Calculated properties

| crystal | space group | method | shortest Cu–Te bond length [angstrom] | shortest Pd–Te bond length [angstrom] |
|---|---|---|---|---|
| CuPdTe4 | P2/m | r2SCAN meta-GGA | 2.61 | 2.65 |